compound  case  theory  remark  initial-state O 1s core-level shift (CLS) from the mean O binding energy in the defect-free film [eV]  initial-state ΔBE(O 1s) vs. the same atom without the defect [eV]
amorphous InGaZnO4 with a low mass density of 5.53 g cm⁻³  O atom (bonded to 2 Ga and 1 Zn; 3.16 Å from the defect) at interstitial H (charge -1; as H on metal; nearest metals Zn at 1.7 Å, In at 1.9 Å, Zn at 3.0 Å, Ga at 3.3 Å and Ga at 3.5 Å)  r2SCAN  not checked against measurements; a learned potential made the glass; usually not the lowest form at this charge; without the cell's charged background, about 0.2 eV higher per unit of positive charge; with the core hole its sign may differ  -0.43  -0.15